Computed values

compound & case & theory & remark & minimum non-bonding separation of adsorbate F from surface Ta [angstrom] & largest change in S-F bond length on adsorption [angstrom] \\
\hline
SF$_6$ adsorbed on bare θ-TaN(0001), ending in Ta & associative (non-dissociative) adsorption at 1.12 nm⁻² & r2SCAN+rVV10 & the surface is metastable, as it has a lower form; at best metastable, as a reacted form is lower in r2SCAN+rVV10 & 3.45 & 0.006 \\